Simulation summary

## Si replacing Ga, plus added H, near the interface of an amorphous SiO2 layer on amorphous InGaZnO4, 2.5 Å into the amorphous InGaZnO4 from interface 1
HSE06 results
remark: one site in one model; not checked against measurements
binding energy versus interstitial H 6.0 Å into amorphous InGaZnO4, positive if bound, p-type limit with EF at the a-InGaZnO4 VBM: -0.37 eV
Eb (positive if bound) vs. interstitial H 6.0 Å into amorphous InGaZnO4, EF at mid-gap of amorphous InGaZnO4: -0.37 eV
binding energy (positive if bound) relative to interstitial H 6.0 Å into the amorphous InGaZnO4, Fermi level at the CBM of amorphous InGaZnO4: -0.37 eV